Computed values

[rev-vdW-DF2] SiH3(NiPr2) adsorbed on bare Al(111), coverage 0.91 per nm², intact (remark: the same calculation in r2SCAN+rVV10 missed its lab check): adsorption energy (negative if bound) = -0.55 eV
[ωB97M-V/SMD//B3LYP-D4] B–O scission by H3PO4(aq) + H3O⁺(aq) in borosilicate glass modeled as the B(OH)2–OSi(OH)3 cluster, associative reaction path, 1 M etchant as a preformed complex, 3 added explicit waters (remark: this method missed its lab check; the change with temperature is unreliable): Gibbs free energy barrier at 80 °C (largest rise from the reactants or any preceding minimum) = 75.5 kJ/mol, log10 of the Eyring rate constant per bond (s⁻¹) at 80 °C and 1 M preassociated etchant = 1.7, Gibbs free energy barrier at 160 °C (largest rise from the reactants or any preceding minimum) = 93.4 kJ/mol, log10 of the Eyring rate constant per bond (s⁻¹) at 160 °C and 1 M preassociated etchant = 1.7